First-principles data

r²SCAN on HSE06 geometries predicts that Sb on La's site in hexagonal La2O3 (space group P-3m1) (charge -1, spin 1/2, about Cs symmetry, nucleus: Sb with 3 O at 2.04 to 2.17 Å, part of the defect and with the most spin) (remark: this charge is never the stable one) has a C$_{Q}$(¹²¹Sb) of 571 MHz and a Voronoi spin population of the atom of 0.453 electrons.